DFT results

r2SCAN run on Pb3SnS4 (space group Cmmm), at 1.5 GPa finished: longest distance from S to its first shell of neighbours = 2.979 Å, change in volume = -2.440 %